DFT results

Sn4Au3Li (space group P6_3mc, #186) was studied in r²SCAN, intrinsic part, bands filled at 300 K (remark: two meshes differ by 58), where its r²SCAN intrinsic SHC for a spin current polarized along its flow direction equals 89 ħ/e S/cm.
Within r²SCAN, intrinsic part, bands filled at 300 K, CuY4Te8 (space group Pc, #7) is found to have a r²SCAN intrinsic SHC for a spin current polarized along its flow direction of 105 ħ/e S/cm and a spin-Hall conductivity (SHC) at the r²SCAN level of 54 ħ/e S/cm.